At the r2SCAN+rVV10 level, SnGeSe$_2$ (Pmc2$_1$) shows a bulk elastic modulus of 30 GPa.